DFT results

HfTiO4 (C2/m), +4.5% biaxial strain in the (001) plane, other dimensions held / DFT-PBEsol (remark: doubtful) / hole eff. mass (directional harmonic avg.) 3.695 m_0
In2AlP2Sb (Imm2) / DFT-PBE / hole eff. mass (directional harmonic avg.) 0.112 m_0
t-Se, +2% uniaxial strain along [11-20], other dimensions held / PBE+D3+SOC (remark: doubtful: it relaxed to a cell whose proportions differ from the given one's by over 8%) / hole eff. mass (directional harmonic avg.) 0.185 m_0 / ΔE vs. the undeformed cell 1.309 meV/atom / tension-positive uniaxial stress 0.772 GPa; vs experimental value: unstrained Se (trigonal, P3121): hole mass = 1.4 m_e (density-of-states)
ordered InSe₀.₇₅S₀.₂₅ (P3m1, no. 156) / DFT (r2SCAN) / hole eff. mass (directional harmonic avg.) 0.219 m_0